First-principles data

When an H atom (of a hydroxyl; nearest O at 0.993 and 1.65 Å; its O has Ga at 1.88 Å (which has 4 O), In at 2.36 Å (5 O)) at an O vacancy holding two H (charge +2; as one H on metal and a hydroxyl; the missing O was bonded to 3 In and 1 Ga; nearest metals Ga at 1.7 Å, In at 2.3 Å, In at 2.6 Å, In at 2.9 Å and In at 3.3 Å) in amorphous In-Ga-Zn oxide (In:Ga:Zn = 3:1:1) is calculated with HSE06 on r2SCAN geometries (remark: such values missed their lab check, which had only other elements; a learned potential made the glass), the ²H C_Q is 0.205 MHz and the electric field gradient asymmetry parameter is 0.11.

When the gas-phase dissociative ionization e⁻ + InMe2F → InMe2⁺ + F + 2 e⁻ is calculated with CCSD(T)//ωB97X-D3(BJ) (remark: not checked against measurements), the thermodynamic threshold (T = 0 K) is 11.11 eV.

When the reaction H2O → OH* + H* (dissociative adsorption) on (2×2)-O/Ru(0001) with 1/4 ML of O at hcp sites (1.01 nm² cell) is calculated with r2SCAN+rVV10, the R(H-O) in the transition-state geometry, bond broken is 1.49 angstrom and the lower bound on the TS imaginary frequency is 188 cm⁻¹.

We ran r²SCAN on an In atom (bonded to 5 O; 2.67 Å from the defect) at interstitial H (charge +1; as a hydroxyl; nearest metals Ga at 2.4 Å, In at 2.7 Å, Ga at 2.8 Å, In at 2.9 Å and In at 3.1 Å) in a-InGaO (In:Ga = 1:1) (remark: such values missed their lab check, which had only other elements; a learned potential made the glass; includes a lasting rearrangement of the glass) and found that its QCC C_Q for In-115 is 219 MHz and its electric field gradient asymmetry parameter is 0.61.

We ran ωB97M-V/SMD//B3LYP-D4 on the aqueous cleavage of the Ga-Sb bond of GaCl2(H2O)-SbH2 (a cluster model of GaSb) by water (3 further explicit waters, in pure water, hydrolysis) (remark: this method missed its lab check; the change with temperature is unreliable; the metal has fewer neighbors than in many solids, so may react far more easily than its film; the metal may hold too few waters; ωB97M-V's barriers on metals are below measured ones) and found that its Gibbs energy of activation at 80 °C taken as the largest increase from the reactants or any preceding minimum is 102.8 kJ/mol, its log10 of the reaction rate per bond in 1/s from the Eyring equation for pure water at 80 °C is -2.3, its Gibbs energy of activation at 160 °C taken as the largest increase from the reactants or any preceding minimum is 116.7 kJ/mol and its log10 of the reaction rate per bond in 1/s from the Eyring equation for pure water at 160 °C is -1.1.

When the reaction Mo(NtBu)2(NMe2)2 → Mo(NtBu)2(NMe2)* + NMe2* (Mo(NtBu)2(NMe2)2 = bis(tert-butylimido)bis(dimethylamido)molybdenum) at a full inhibitor layer of ethanol (bound by EtOH → C2H5O* + ½ H2; 6.7 per nm²) on bare W(110) (1.48 nm² cell) is calculated with r2SCAN+rVV10 (remark: not checked against measurements; a product has no bond to the surface, and might desorb; the inhibitors move aside, over an unknown barrier), the reaction energy from the separated reactants to the adsorbed products is 1.39 eV.

When bis(ethylcyclopentadienyl)ruthenium adsorbed on a full inhibitor layer of butylphosphonic acid (bound by BuPO3H2 → PC4H10O3* + ½ H2; 5.4 per nm²) on clean (111) facet of Cu (1.48 nm² cell) is calculated with r2SCAN+rVV10, the nearest-neighbor distance from the molecule's C to inhibitor H is 2.69 angstrom, the Ru height of the precursor above the pristine layer's top heavy atom is 3.3 angstrom and the net charge of the adsorbed molecule by Bader charge analysis is 0.01 e.

We ran scalar-relativistic MP2 on an isolated Cl⁰–Tl⁰ atom pair (lowest electronic state found, relative to the separate atoms) (remark: not checked against measurements; lacks spin-orbit coupling, which matters here) and found that its E_int at R = 1.6 Å is 10.18 eV, its E_int at R = 1.8 Å is 1.621 eV, its E_int at R = 2 Å is -2.285 eV and its E_int at R = 2.2 Å is -3.926 eV.

We ran RPBE ΔSCF on r2SCAN+rVV10 geometries on a Cl atom (in Cl4Ta; bonded to Ta, and to Ti of the surface; Cl-Ta 2.53 Å, Cl-surface Ti 2.90 Å) of reacted TaCl5 (split into Cl4Ta (on Si and Ti) and Cl (on Ti)) on clean (001) face of TiSi2 in the C54 structure (coverage 0.64 per nm²) (remark: not checked against measurements; the thin slab distorts; the surface is metastable, as it has a lower form; other products may be lower) and found that its ΔE_B(Cl 2p3/2) vs. the mean for inequivalent Ta-bound Cl in TaCl5(g) after adding the work function Φ of the adsorbate-free surface is -3.37 eV.

We ran GGA-PBEsol on Si_Al in CuAl (C2/m) (the 4i Al site whose nearest neighbor is Cu at 2.43 Å, cell with β = 125°) (remark: not checked against measurements) and found that its formation energy above that of the most favorable Si site, at the Cu-rich extreme where the formation energy of a native defect falls to zero is 0.13 eV, its formation energy above that of the most favorable Si site, at the Al-rich extreme where the formation energy of a native defect falls to zero is 0.29 eV and its formation energy relative to the most stable Si site, at the midpoint of the chemical potential range is 0.13 eV.

When aqueous Si–N bond cleavage in Si(NH2)F2-NH2 (Si3N4 cluster model) by H2O with the assistance of H3PO4 (3 further explicit waters, etchant at 1 mol/L, associative path) is calculated with ωB97M-V/C-PCM//B3LYP-D4 (remark: this method missed its lab check), the Gibbs energy change ΔG for forming the prereaction complex from the separated reactants at 25 °C is 24.0 kJ/mol, the Gibbs free energy difference ΔG at 25 °C of transition state 1 (Si-O formation accompanied by H transfer) with respect to the sum of the isolated reactants is 29.5 kJ/mol, the Gibbs free energy at 25 °C of adduct intermediate Int1 referenced to the infinitely separated reactants is 4.6 kJ/mol, the ΔG of TS2 vs. separated reactants (H transfer, 25 °C) is -2.4 kJ/mol, the Gibbs energy ΔG of the 2nd intermediate (addition complex) relative to the infinitely separated reactants at 25 °C is -46.4 kJ/mol and the Gibbs energy ΔG of transition state 3 (silicon–oxygen bond formation) at 25 °C with respect to the reactants at infinite separation is -25.6 kJ/mol.

We ran rev-vdW-DF2//r2SCAN+rVV10 on an inhibitor layer of butanethiol (bound by BuSH + OH* → C4H9S* + H2O) on hydroxylated monoclinic ZrO2(-111) facet bearing 4.5 bridging OH groups per square nanometer (1.33 nm² cell) (remark: r2SCAN+rVV10 missed its lab check on layers' densities and losses) and found that its saturation coverage, until sites run out or further molecules gain over 0.6 eV less than the first is 3.8 molecules per nm².

When W migration by the vacancy mechanism in Pt (Fm-3m) (path: the lowest for long-range travel, on Pt's site, paired with a vacancy of Pt) is calculated with GGA-PBEsol (remark: this method missed its lab check), the migration volume (positive if pressure raises the barrier) is 3.5 Å^3, the minimum ∂E_m/∂ε_biax over orientations, (111) plane, tensile strain positive is -82 meV/%, the biaxial strain sensitivity of the activation energy for migration, (111) plane, tension positive, signed maximum over orientations is -15 meV/%, the (∂E_m/∂ε)_min over orientations, uniaxial stress along [100], tension positive is -121 meV/% and the upper limit over orientations of the slope of hopping barrier versus tensile strain, uniaxial loading along [100] is 44 meV/%.

We ran r2SCAN+rVV10 on rescaled rev-vdW-DF2 geometries on substitutional B at the Mo site 2.3 Å below the Mo/Si-terminated (110) surface of tetragonal MoSi2 (B relaxes off the site) (remark: the same calculation in rev-vdW-DF2 missed its lab check on pure metals; metastable, as the impurity lies lower away from the site; reference state: metastable, as the impurity lies lower away from the site) and found that its segregation energy relative to the equivalent site 4.6 Å below the surface (negative if this site is favored) is -0.96 eV.

When the reaction N-H* + N-GaMe2* → (N)2GaMe* + CH4 (later ligand exchange; following N-H* + GaMe3 → N-GaMe2* + CH4; the grafted Ga is bonded to one N and one NH2 of the surface) on GaN(10-10), with one NH2 on each top Ga and one H on each top N (0.99 nm² cell) is calculated with transition-state theory on ωB97M-V//r2SCAN+rVV10 (remark: r2SCAN+rVV10 missed its lab check on barriers; a lower path may exist), the log10 of the rate constant in s⁻¹ at 100 °C is -12.1, the log10 of the rate constant in s⁻¹ at 200 °C is -6.9, the log10 of the rate constant in s⁻¹ at 300 °C is -3.5 and the log10 of the rate constant in s⁻¹ at 400 °C is -1.1.

We ran optB88-vdW//rev-vdW-DF2 on SiFCH3* → SiCH3* + F* on the Si-terminated tetragonal WSi2(112) surface (remark: the same calculation in rev-vdW-DF2 missed its lab check; the surface itself rearranges) and found that its E_a from the adsorbed reactant is 0.71 eV.